First-principles data

| crystal | symmetry | theory | remark | result |
|---|---|---|---|---|
| Li4TiAl2 | I4/mmm | anisotropic Eliashberg theory in PBEsol | - | Tc obtained by solving the anisotropic Eliashberg equations 0.2 K |
| LuBi(BO3)2 | R-3, No. 148 | r²SCAN | - | optical permittivity ε_opt 3.89; lowest Γ-point optical vibrational wavenumber 92 cm⁻¹; top of the phonon spectrum at Γ with the LO–TO correction applied 1349 cm⁻¹ |
| Ca3Ir4Ge4 | I-43m, No. 217 | r²SCAN | - | ΔHf -0.75 eV atom⁻¹ |
| cadmium tetraphosphide | P21/c, No. 14 | r2SCAN+rVV10 | - | ΔHf -0.14 eV atom⁻¹ |
| RbLiHfSe3 | Cmcm, No. 63 | r2SCAN+rVV10 | - | density 5.60 g cm⁻³; ΔE vs. competing phases -8 meV per atom; cohesive energy (E_coh) 4.43 eV atom⁻¹ |
| lead squarate | C2/m, No. 12 | r2SCAN+rVV10 | without LO-TO splitting | ω_max(Γ) 1811 cm⁻¹ |
| Rb4BaSrAg2 | R3m, No. 160 | r2SCAN+rVV10 | - | ΔHf -0.08 eV atom⁻¹ |
| YRhSi3 | I4mm, No. 107 | GGA-PBEsol | - | ΔHf -0.86 eV atom⁻¹ |
| Na2Cd(CO3)2 | R-3, No. 148 | HSE06+D3 | - | net magnetization 0.00 μB/atom |
| Li2BeSi | R-3m, No. 166 | r²SCAN | - | net magnetization 0.00 μB/atom |
| Ge2S3 | Cmcm, No. 63 | r2SCAN+rVV10 | - | density 3.18 g cm⁻³; ΔE vs. competing phases 33 meV per atom; cohesive energy (E_coh) 3.80 eV atom⁻¹ |
| Ho3TaO7 | C2221, No. 20 | r2SCAN, of the electrons alone, at long wavelengths | - | refractive index (RI) 2.052; double refraction 0.045 |
| ReAlSi | I4mm | r2SCAN+rVV10 | - | density 9.97 g cm⁻³; cohesive energy (E_coh) 6.03 eV atom⁻¹ |
| BaMg2Al2 | I4/mmm, No. 139 | r2SCAN, from the optical spectrum | - | ħω_p (Drude) 4.54 eV |
| Na2ThF6 | P321, No. 150 | r²SCAN | - | mean atomic volume 13.1 A^3/atom |
| Rb2ZnTiO4 | Pc, No. 7 | r²SCAN | - | ΔHf -2.37 eV atom⁻¹ |
| AuSnSb | P63/mmc, No. 194 | r²SCAN | - | net magnetization 0.00 μB/atom |
| Zr5NiAl2 | I4/mcm | r2SCAN+rVV10, from the Fermi surface | - | directionally averaged Drude plasma energy 2.63 eV |
| TiMn2B4 | Immm, No. 71 | r²SCAN | - | largest atomic magnetic moment 2.35 μ_B; magnetization 0.90 T; spin polarization ratio at the Fermi energy (absolute value) 2 %; magnetic energy difference ΔE = E_other − EFM (lowest-energy other order) 24.3 meV per magnetic atom |
| Ca(SCN)2 | P21/c | r2SCAN+rVV10 | - | lowest Γ-point optical vibrational wavenumber 38 cm⁻¹; top of the phonon spectrum at Γ with the LO–TO correction applied 2131 cm⁻¹ |
| BiInSe3 | R3m | r2SCAN+rVV10 | - | net magnetization 0.00 μB/atom |
| BaPdPbBi | Cmcm | anisotropic Eliashberg theory in PBEsol | - | Tc obtained by solving the anisotropic Eliashberg equations 1.8 K |
| Cs2NiTe4 | Cmcm, No. 63 | r2SCAN+rVV10 | - | ΔHf -0.66 eV atom⁻¹ |
| β-NaFeO2-type zinc germanium nitride | - | a switching path (energies and Berry phases in r2SCAN) | - | intrinsic ferroelectric switching field Esw 53.6 MV/cm |
| Na2SiN2 | Ibam, No. 72 | r2SCAN, harmonic | - | lowest Γ-point optical phonon frequency (r2SCAN, negative if imaginary) 54 cm⁻¹; r2SCAN wavenumber of the highest optical mode at Γ excluding the non-analytical term 891 cm⁻¹; lowest r2SCAN phonon frequency at zone-boundary points q = G/2 (negative if imaginary) -28 cm⁻¹; largest imaginary phonon frequency (r2SCAN, given as negative, 0 if none) -28 cm⁻¹; highest frequency in the r²SCAN phonon dispersion 918 cm⁻¹ |
| Co2NiBeB2 | Cmcm | r²SCAN | - | density 7.29 g cm⁻³; ΔE vs. competing phases 167 meV per atom; cohesive energy (E_coh) 5.23 eV atom⁻¹; DOS(EF) 0.24 per eV per atom |
| Pd4Cu3Zn | Im-3m | GGA-PBEsol | - | electron-phonon resistivity at 300 K 2.9 μΩ-cm |
| Sr2BiTaO6 | C2/m, No. 12 | r2SCAN with spin-orbit coupling | - | r2SCAN spin splitting at the valence band maximum 0.000 meV; r2SCAN Rashba coefficient αR at the valence band maximum 0.00 eV Å; CB-edge spin splitting Δc from r2SCAN 0.000 meV; CBM Rashba splitting parameter calculated with r²SCAN 0.00 eV Å; valley splitting Δv of the valence band edge at the r²SCAN level 0.000 meV |
| Na2TiO3 | P-1 | r²SCAN | - | net magnetization 0.00 μB/atom |
| InSiP2N5 | P212121, No. 19 | HSE | - | theoretical energy band gap 2.83 eV |
| TlAsTe2 | Cc, No. 9 | r²SCAN | - | static dielectric constant κ 20.2 |
| LiLuPb | P63mc | r²SCAN | - | ΔE vs. competing phases 6 meV per atom; DOS(EF) 0.18 per eV per atom |